Simulation summary

- Ga₂Al₅Ge₃Sb₆ [Imm2, no. 44]: PBEsol, at 300 K with vibrations mean atomic volume at room temperature from the PBEsol functional with lattice vibrations 27.67 Å³/atom